Simulation summary

When an O vacancy near the interface of amorphous HfO2 on monolayer WS2 (6.1 Å deep in the a-HfO2 layer measured from interface 2, bonded to 3 Hf) is calculated with r²SCAN+rVV10 (remark: one site in one model; shallow levels aren't counted; a nearby site is lower; a lower state of another sort isn't counted; a lower structure may be missing), the stable charge state q for all Fermi levels in the gap of the WS2 monolayer is 2 e.